DFT results

SevenNet-0 (machine-learned potential) run on Cr₈Al intermetallic (C2/m, #12) finished: formation energy per atom = -0.06 eV atom⁻¹